At the rev-vdW-DF2 level, an Nb_5 cluster adsorbed on the α-cristobalite SiO$_2$(101) surface at a coverage of 4.9 single silanols/nm² (unreacted adsorbed state) (remark: the same calculation in r2SCAN+rVV10 missed its lab check; may include a change of the surface itself; rests on an intact structure that is metastable against reacting with the surface; the flat form isn't level) shows an energy of the heaped or upright form less the flat-lying form of -1.76 eV.